DFT results

CdSiP2 in Pca21 by r2SCAN+rVV10 => magnetization M 0.0 μB per atom
CuHgTeI in R3m by r2SCAN+rVV10 => magnetization M 0.0 μB per atom
InSbBr6 in C2 by optB86b-vdW => magnetization M 0.0 μB per atom
Li2TbGa in Fm-3m by r²SCAN (remark: 4f moments left out) => magnetization M 0.0 μB per atom